| formula | symmetry | theory | result |
|---|---|---|---|
| NiCu<sub>4</sub>Au<sub>2</sub> | I4/mmm | r²SCAN | mean Bader charge (Ni) 0.08 e; mean Bader charge (Cu) 0.23 e; mean Bader charge (Au) -0.50 e |
| SrPb(CN<sub>2</sub>)Cl<sub>2</sub> | Cm | r²SCAN | mean Bader charge (Sr) 1.64 e; mean Bader charge (Pb) 1.36 e; mean Bader charge (C) 1.74 e; mean Bader charge (N) -1.59 e; mean Bader charge (Cl) -0.78 e |
| LaMgAg2Al2 | P-3m1 | r²SCAN | mean Bader charge (La) 1.46 e; mean Bader charge (Mg) 1.56 e; mean Bader charge (Ag) -1.90 e; mean Bader charge (Al) 0.39 e |
| LaInAl | Immm | r²SCAN | mean Bader charge (La) 1.42 e; mean Bader charge (In) -1.43 e; mean Bader charge (Al) 0.01 e |
| KCuMnTe<sub>3</sub> | P2<sub>1</sub>/m | r²SCAN+rVV10 | mean Bader charge (K) 0.79 e; mean Bader charge (Cu) 0.19 e; mean Bader charge (Mn) 0.94 e; mean Bader charge (Te) -0.64 e |
| GeAsTe<sub>2</sub> | Pmmm | r²SCAN+rVV10 | mean Bader charge (Ge) 0.37 e; mean Bader charge (As) -0.05 e; mean Bader charge (Te) -0.16 e |
| Y<sub>3</sub>Ru<sub>2</sub> | I4/mmm | r²SCAN+rVV10 | mean Bader charge (Y) 1.33 e; mean Bader charge (Ru) -1.99 e |
| Li<sub>2</sub>ScNpS<sub>4</sub> | P2/m | r²SCAN | mean Bader charge (Li) 0.91 e; mean Bader charge (Sc) 1.87 e; mean Bader charge (Np) 1.85 e; mean Bader charge (S) -1.39 e |